| compound | space group | case | measured | theory | electron affinity (EA) [eV] |
|---|---|---|---|---|---|
| GaIn$_2$P$_2$As | Imm2 | (010) surface, 6.1 Å thick film | - | HSE06@PBE | 4.29 |
| Na3Cu2F5 | I4/mmm | (110) surface, 7.1 Å film | - | PBE+U+D3(BJ) | 2.38 |
| ZnNiAs$_2$Te$_2$ | Pmn2$_1$ | (110) surface, 8.2 Å thick film | - | GGA-PBEsol | 4.91 |
| quartz (SiO$_2$) | P3$_1$21 | (0001) surface, 7.4 Å thick film | SiO2 (amorphous): electron affinity 0.9 eV (300 K, approximate) | GGA-PBE | 4.97 |
| rock-salt PbSe | Fm-3m | (001) surface, 9.2 Å film | PbSe (Fm-3m): electron affinity 4.2 eV | HSE03 | 3.54 |
| 2H-SiC | P63mc | (10-10) surface, 10.6 Å film, hydrogen-capped | - | LDA | 2.55 |
| tetragonal GaAgS$_2$ | - | (110) surface, 6.1 Å thick film | - | GGA-PBE | 4.12 |
| As$_2$Te$_3$ | C2/m | 2D sheet, 3-layer-thick film | - | r2SCAN+rVV10 | 4.30 |
| HgS | P63mc | (10-10) surface, 3.7 Å film | - | LDA | 4.59 |
| ordered Zr$_{0.5}$Ti$_{0.5}$O$_2$ | C2/m | (100) surface, 5.1 Å thick film | - | GGA-PBE | 3.62 |
| ScYO$_3$ | P2$_1$/m | (010) surface, 7.5 Å thick film | - | r²SCAN | 1.20 |
| SnPb$_2$SeTe$_2$ | P-3m1 | (10-10) surface, 15.7 Å thick film | - | LDA | 4.15 |
| PbTlI$_3$ | Cmcm | (110) surface, 4.4 Å thick film | - | HSE03 | 4.35 |
| zinc-blende AlSb | - | (110) surface, 4.4 Å thick film | electron affinity 3.65 eV (single crystal, (110) face, photoelectric threshold minus gap) | GGA-PBE | 3.65 |
| wurtzite MgTe | - | (11-20) surface, 11.4 Å thick film | - | GGA-PBEsol | 3.26 |
| wurtzite BeO | - | (10-10) surface, 9.3 Å thick film | BeO (P63mc): electron affinity 1.5 eV | revTPSS | 1.18 |